Computed values

In in place of one Ir atom 1.8 Å below the Ir(100) surface was studied in rev-vdW-DF2 (remark: the real surface reconstructs, unlike this one), where its vertical position of In above the clean surface's outermost atoms equals -1.84 Å, its off-centre displacement of the indium atom equals 0.01 Å, its In–Ir nearest-neighbour distance equals 2.73 Å, its Bader net atomic charge Q(In) equals 0.94 e and its max. host atom displacement equals 0.07 Å.